Simulation summary

Calculations on a (001) slab of pyrite-type tin dioxide (film thickness 7.8 Å) with DFT-PBE yield a mean nearest-neighbor separation of 2.038 Å, a film thickness measured between the outermost atomic centers of 6.939 Å and a minimum atomic pair distance r_min of 1.992 Å.